Cu2InPd5 [P4/mmm, #123] by r2SCAN => minimum over directions of the r2SCAN phonon-limited resistivity ρ at 300 K 6.57 μΩ·cm, maximum-to-minimum directional resistivity ratio from the r²SCAN functional 1.02, phonon-limited resistivity at 77 K from the Ziman formula (r2SCAN) 1.25 μΩ·cm, temperature coefficient of the phonon-limited resistivity at 300 K in r2SCAN 0.351 % per K, electron mean free time in the Drude model at 300 K 26.9 fs, plasma energy ħω_p (r2SCAN) 5.22 eV
Cs3PtAu2 [P63/mmc] by PBEsol => formation enthalpy -0.17 eV per atom
Cd2HgS3 [P3m1, #156] by r2SCAN+rVV10 => cell volume per atom 25.8 Å^3/atom
BaFPdSb [P4/nmm, #129] by r2SCAN+rVV10 => formation enthalpy -2.09 eV per atom
FeTi3Te6 [P-31m] by r2SCAN => cell volume per atom 25.5 Å^3/atom
Cu5Te2Br [P212121] by a learned potential, quasi-harmonic to first order, on a structure that the potential relaxed and DFT didn't => orientationally averaged coefficient of linear thermal expansion α at 300 K from a machine-learned interatomic potential 18.4 ppm/K, thermodynamic Grüneisen parameter at 300 K computed with a machine-learned interatomic potential 1.57, thermal pressure coefficient at 300 K from a machine-learning potential 3.30 MPa/K, axial thermal expansivity along a at T = 300 K using a machine-learned force field 20.8 ppm/K, MLIP-predicted axial thermal expansion coefficient α_b at 300 K 4.6 ppm/K, linear thermal expansion coefficient α_c at 300 K calculated with a machine learning interatomic potential 30.0 ppm/K
BiCl2LaO2 [P4/nmm, #129] by r2SCAN => cell volume per atom 19.3 Å^3/atom
Al2C2La [P-3m1, #164] by r2SCAN => 300 K resistivity of 8-nm-wide square nanowires calculated with the r²SCAN functional 26.7 μΩ·cm
O3RbTe [Fm-3m, #225] by r2SCAN => crystal density 6.17 g cm⁻³, decomposition energy (negative if stable) 138 meV per atom, E_coh per atom 3.58 eV per atom
Ruddlesden-Popper Ba2PbO4 [I4/mmm] by r2SCAN => maximum eigenvalue of the hole effective-mass tensor 2.17 m₀, splitting between the top two valence bands at the VBM 0.05 eV, minimum energy separation to the next conduction band for states near the CBM 2.87 eV, minimum splitting between the top two valence bands near the VBM 0.00 eV
AgAsMoO6 [P21/c, #14] by an independent-particle absorption spectrum (r2SCAN, shifted to HSE06's gap) => birefringence value (Δn) at λ = 589 nm 0.235, n(589 nm) 2.18, calculated absorption onset offset E_onset − E_g 0.08 eV
Ga3PTe3 [C2221] by r2SCAN => cell volume per atom 27.9 Å^3/atom
NaSbO3 [P2/m] by r2SCAN => formation enthalpy -1.61 eV per atom
BaMg4P [Cmmm, #65] by r2SCAN => solar absorptivity of a planar surface 29 %, localized surface plasmon resonance quality factor −ε_1/ε_2 at 532 nm 1.19, reflectance at 532 nm 67 %, visible light transmission (VLT) at 10 nm film thickness 37 %, absolute reflectance anisotropy between polarizations at 532 nm 13 points, ratio of the two largest principal plasma energies (smaller/larger) 0.95
Ag2AlTi2 [I4/mmm, #139] by r2SCAN => net magnetization 0.00 μB/atom
SrMg2 [Fd-3m] by r2SCAN => calculated energy gap 0.00 eV
AgBaP [P63/mmc, #194] by r2SCAN+rVV10 => effective mass of electrons 0.52 m₀
ScTc [Pmma, #51] by r2SCAN => crystal density 6.92 g cm⁻³, decomposition energy (negative if stable) 234 meV per atom, E_coh per atom 5.17 eV per atom, N(E_F) 1.21 per eV per atom
half-Heusler FeNbSb by HSE06 => calculated E_g^dir 2.12 eV
F6NiRb2 [Fm-3m, #225] by HSE06 => calculated energy gap 4.66 eV
BaIn2Ir [Cmcm, #63] by r2SCAN => formation enthalpy -0.50 eV per atom
Cs2STe2 [Cc, #9] by r2SCAN => ε_elec from r2SCAN 6.30
CoH3Yb [Pm-3m, #221] by r2SCAN => max. atomic moment 1.37 μB, saturation magnetic polarisation J_s 0.00 T, ferromagnetic stabilization energy relative to the lowest competing magnetic order -321 meV per magnetic atom
NaLiZn2P2 [P-3m1] by r2SCAN+rVV10 => net magnetization 0.00 μB/atom